Q: What does HSE06 give for GaAlO2 [R-3m] (-2.4% uniaxial strain along [1-100])?
A: The E_strain is 6.528 meV per atom and the σ (uniaxial, tension positive) is -8.587 GPa.

Q: What does GFN1-xTB (tight binding) give for GaAl₃As₃Sb [Cm] (-1% biaxial strain in the (100) plane)?
A: The E_strain is 1.766 meV per atom and the mean in-plane stress (negative in compression) is -1.259 GPa.

Q: What does AM05 give for B4 zinc(II) oxide (-2.25% biaxial strain in the (10-10) plane, other dimensions held)?
A: The E_strain is 12.82 meV per atom and the mean in-plane stress (negative in compression) is -7.628 GPa.

Q: What does PET-MAD-S 1.6 (machine-learned potential) give for CaCo2Si2 [I4/mmm] (-2.4% biaxial strain in the (001) plane)?
A: The E_strain is 13.76 meV per atom and the mean in-plane stress (negative in compression) is -6.332 GPa.